DFT results

crystal & symmetry & system & functional & remark & result \\
\hline
BaMgGa & P4/nmm, #129 & Ca$_\text{Mg}$ defect, 1 in 8 & DFT (PBEsol) & - & substitution energy 0.30 eV \\
KLiCu2Cl4 & I222 & (100) surface, 12.7 Å film & r2SCAN meta-GGA & - & conduction band minimum below the vacuum level 3.00 eV \\
Na$_2$CdSiSe$_4$ & I-42m, #121 & - & DFT (PBEsol) & - & heat of formation -0.77 eV per atom \\
D019 Fe$_3$Ga & - & Na$_\text{Ga}$ defect, 1 in 6 & r2SCAN meta-GGA & - & N(E) within ~0.4 eV of E$_F$ 0.641 states/eV per atom; electron spin polarization in an energy window around E$_F$ -47.02 %; net spin magnetisation per cell 45.74 Bohr magnetons; highest spin moment of any atom 2.708 Bohr magnetons \\
TaTe$_4$ & P4/mcc, #124 & - & r2SCAN+rVV10 & doubtful: it includes the strain energy of another functional's geometry & heat of formation -0.27 eV per atom \\
Be$_2$Si$_2$PSbAs$_2$ & P1, #1 & - & HSE06 hybrid DFT & - & computed E$_{gap}$ 0.90 eV \\
Rh2O3(II)-type Al$_2$O$_3$ & - & Mo$_\text{Al}$ defect, 12.5% Mo & PBEsol+DMFT & - & maximum dynamically screened moment of a d shell in the paramagnetic state 2.785 Bohr magnetons; largest instantaneous d-electron local moment 2.947 Bohr magnetons \\
LiHTe & Pmc2$_1$, #26 & (110) surface plane, 11.2 Å film & DFT (PBEsol) & - & conduction band minimum below the vacuum level 2.75 eV \\
Be7FeCu8 & I4/mmm & close pair & DFT (PBEsol) & - & N(E) within ~0.4 eV of E$_F$ 0.330 states/eV per atom; electron spin polarization in an energy window around E$_F$ -18.40 %; net spin magnetisation per cell 4.214 Bohr magnetons; highest spin moment of any atom 2.145 Bohr magnetons \\
MnCu$_2$Ni & P4/mmm, #123 & - & PET-OMat-S (machine-learned potential) & - & average volume per atom 12.1 Å3/atom \\
Hf$_2$ZrNbN$_4$ & P-6m2, #187 & - & r2SCAN meta-GGA & - & heat of formation -1.70 eV per atom \\
CaV$_2$Ga$_4$ & I4/mmm, #139 & (101) surface plane, 8.1 Å film & r2SCAN meta-GGA & - & work function 4.67 eV \\